1. Na2GeBr4 (#42): r²SCAN high-frequency dielectric constant 3.77
2. LuPb (#63): PBEsol net magnetization 0.00 μ_B/atom
3. LiZnPS4 (#82): r²SCAN electron density-of-states effective mass 1.29 m_e, smallest principal value of the conduction-band effective mass tensor 0.81 m_e, maximum directional electron effective mass 1.65 m_e, vertical energy gap from the conduction band edge to the next band up 1.21 eV, density-of-states mass m_d* for holes calculated with r2SCAN 1.68 m_e, effective hole mass m_h* along the direction of smallest mass 1.02 m_e
4. LiCa2BiSe4 (Pm): r²SCAN+rVV10 net magnetization 0.00 μ_B/atom
5. NaCa2As3 (#63): r²SCAN+rVV10 solar absorption efficiency of a flat surface 56 %, plasmonic quality factor −ε_1/ε_2 at 633 nm 2.57, optical reflectivity at a wavelength of 633 nm 42 %, visible light transmission (VLT) at 10 nm film thickness 86 %, reflectance difference between polarizations at 633 nm 79 points
6. MoZn9 (Cmmm): r²SCAN volume per atom 14.1 Å3/atom
7. CaBC7 (P-6m2): PBEsol volume per atom 10.8 Å3/atom
8. BaCu2Ge2O7 (#62): a learned potential, quasi-harmonic to first order, on a structure that the potential relaxed and DFT didn't linear thermal expansion coefficient α_c at 300 K calculated with a machine learning interatomic potential 10.2 ppm/°C
9. LiCd2Cl5 (#156): r²SCAN+D4 computed min. direct gap 3.71 eV
10. Ta4NiBe (#124): r²SCAN transport spin polarisation P_t (negative for minority spin) 0.0 %, lowest plasma frequency ω_p along any direction 3.06 eV, maximum directional plasma frequency ω_p,max 3.15 eV, ρλ product 15.3 10⁻¹⁶ Ω m², minimum ρλ over the transport axes 13.8 10⁻¹⁶ Ω m², worst-axis ρλ product 16.2 10⁻¹⁶ Ω m²
11. CsSnI2Cl (#62): r²SCAN+rVV10 CBM effective mass 0.82 m_e
12. ScMgPtIn (F-43m): PBEsol D_calc 8.80 g/cm^3, Fermi-level density of states 0.16 per eV per atom
13. Sr2PbO4 (#55): a calculation of effective masses (r²SCAN on HSE06's structure, without spin-orbit coupling) ⟨m_h*⟩ 3.74 m_e, electron density-of-states effective mass 0.40 m_e, smallest principal value of the conduction-band effective mass tensor 0.34 m_e, maximum directional electron effective mass 0.47 m_e, vertical energy gap from the conduction band edge to the next band up 1.23 eV, valence-band DOS effective mass 5.03 m_e
14. Be3PoBr4 (#1): r²SCAN+rVV10 net magnetization 0.00 μ_B/atom
15. NaSbO2 (#4): HSE06 computed min. direct gap 3.53 eV, D_calc 4.56 g/cm^3
16. Cs2CuPdI5 (#25): r²SCAN+rVV10 D_calc 5.18 g/cm^3, energy above the lowest-energy combination of other phases 30 meV per atom, cohesive energy per atom 2.84 eV atom⁻¹
17. anti-CdCl2-type Y2C: r²SCAN a* − b* -6
18. AgSb2Se3Cl (#11): an optimally tuned hybrid (PBE-based, with a spin-orbit correction) computed energy difference ΔE_g between the smallest direct and fundamental band gaps using the optimally tuned (OT) hybrid 0.19 eV
19. Tl3SeCl (#62): r²SCAN+rVV10 compression modulus 24 GPa
20. Ca3Al2Ge2 (#71): r²SCAN volume per atom 24.8 Å3/atom
21. BiPSeS3 (#2): r²SCAN, of the electrons alone refractive index (RI) 2.622, Δn 0.656
22. Th2ScSi6 (#191): r²SCAN computed energy gap 0.00 eV
23. TcSb (#194): r²SCAN D_calc 9.12 g/cm^3, cohesive energy per atom 4.31 eV atom⁻¹, Fermi-level density of states 0.65 per eV per atom
24. ScCdAsSe (#156): r²SCAN, averaged at 300 K ⟨m_h*⟩ 0.37 m_e
25. KBi(IO3)4 (#30): r²SCAN+rVV10 ΔE_f -0.72 eV atom⁻¹
26. AlSBr (#29): r²SCAN+rVV10 D_calc 2.92 g/cm^3, energy above the lowest-energy combination of other phases -9 meV per atom, cohesive energy per atom 4.03 eV atom⁻¹
27. K5H2 (R-3m): r²SCAN+rVV10 net magnetization 0.00 μ_B/atom
28. K3Na2InO4 (#14): r²SCAN D_calc 3.14 g/cm^3, energy above the lowest-energy combination of other phases 21 meV per atom, cohesive energy per atom 3.35 eV atom⁻¹
29. Pr6O7Se2 (#157): r²SCAN (remark: 4f levels left out) computed energy gap 3.24 eV
30. SrNiGe (#62): r²SCAN volume-normalized absorption cross-section of a small spherical particle in water, averaged over λ = 700–1350 nm 8.1 μm² per μm³, volume-normalized absorption cross-section of a small spherical particle in water, averaged over λ = 400–700 nm 25.9 μm² per μm³
31. K2(NO3)I (#160): r²SCAN D_calc 2.56 g/cm^3, energy above the lowest-energy combination of other phases 19 meV per atom, cohesive energy per atom 3.53 eV atom⁻¹
32. KCu2Te2 (I4/mmm): r²SCAN net magnetization 0.00 μ_B/atom